Calculated properties

Task: estimate the transition-state theory on HSE06-D3(BJ)//r2SCAN+rVV10 result for the reaction O-H* + SiH3(NiPr2) → O-SiH2(NiPr2)* + H2 (SiH3(NiPr2) = (diisopropylamino)silane) on SiOCH, modeled as methylated amorphous SiO2 with 2.8 Si-CH3 and 1.4 OH per nm² (1.45 nm² slab cell, gas phase at 10 Pa) (remark: r2SCAN+rVV10 missed its lab check on sticking probabilities; one patch of a glass that a learned potential made; the slab may have a lower form; with estimated vibrations).
Answer: log10 of the net rate per site in s⁻¹ at 150 °C, ignoring competing reactions -12.2, log10 of the net rate per site in s⁻¹ at 250 °C, ignoring competing reactions -10.5, log10 of the net rate per site in s⁻¹ at 350 °C, ignoring competing reactions -9.2 and log10 of the net rate per site in s⁻¹ at 450 °C, ignoring competing reactions -8.3